4L MoS₂ (AbA/BcB/CaC/AbA), sites lettered from the bottom, anions in capitals, doped by two symmetric gates, carriers at 300 K, atoms held fixed | LDA (remark: not checked against measurements; rough if the carriers fill a light pocket) | Fermi-level offset EF − Ev at a p-type sheet carrier concentration of 3×10¹³ cm⁻²: -96 meV | Fermi-level offset EF − Ev at a p-type sheet carrier concentration of 1×10¹³ cm⁻²: -23 meV | Fermi-level offset EF − Ev at a p-type sheet carrier concentration of 0.3×10¹³ cm⁻²: 21 meV | Fermi-level offset EF − Ec at an n-type sheet carrier concentration of 0.3×10¹³ cm⁻²: -70 meV | Fermi-level offset EF − Ec at an n-type sheet carrier concentration of 1×10¹³ cm⁻²: -37 meV | Fermi-level offset EF − Ec at an n-type sheet carrier concentration of 3×10¹³ cm⁻²: -3 meV
3-monolayer-thick WS₂ film stacked AbA/BcB/AbA, sites lettered from the bottom, anions in capitals, doped by two symmetric gates, carriers at 300 K, atoms held fixed | LDA (remark: not checked against measurements; rough if the carriers fill a light pocket) | Fermi-level offset EF − Ev at a p-type sheet carrier concentration of 3×10¹³ cm⁻²: -99 meV | Fermi-level offset EF − Ev at a p-type sheet carrier concentration of 1×10¹³ cm⁻²: -23 meV | Fermi-level offset EF − Ev at a p-type sheet carrier concentration of 0.3×10¹³ cm⁻²: 20 meV | Fermi-level offset EF − Ec at an n-type sheet carrier concentration of 0.3×10¹³ cm⁻²: -73 meV | Fermi-level offset EF − Ec at an n-type sheet carrier concentration of 1×10¹³ cm⁻²: -40 meV | Fermi-level offset EF − Ec at an n-type sheet carrier concentration of 3×10¹³ cm⁻²: -6 meV
a 3-layer stack of MoSe2 in AbA BcB AbA stacking, sites lettered from the bottom, anions in capitals, doped by two symmetric gates, carriers at 300 K, atoms held fixed | r2SCAN+rVV10 (remark: not checked against measurements; rough if the carriers fill a light pocket) | Fermi-level offset EF − Ev at a p-type sheet carrier concentration of 3×10¹³ cm⁻²: -67 meV | Fermi-level offset EF − Ev at a p-type sheet carrier concentration of 1×10¹³ cm⁻²: -8 meV | Fermi-level offset EF − Ev at a p-type sheet carrier concentration of 0.3×10¹³ cm⁻²: 31 meV | Fermi-level offset EF − Ec at an n-type sheet carrier concentration of 0.3×10¹³ cm⁻²: -74 meV | Fermi-level offset EF − Ec at an n-type sheet carrier concentration of 1×10¹³ cm⁻²: -42 meV | Fermi-level offset EF − Ec at an n-type sheet carrier concentration of 3×10¹³ cm⁻²: -12 meV